Simulation summary

r2SCAN+rVV10 predicts that BCl3 adsorbed on bare Ge(111), with adatoms and rest atoms (2×2) (coverage 0.60 per nm², intact) (remark: at best metastable, as a reacted form is lower in r2SCAN+rVV10) has a shortest B_ads–Ge_surf bond distance of 2.13 angstrom and a largest Δr(B–Cl) upon adsorption of 0.109 angstrom.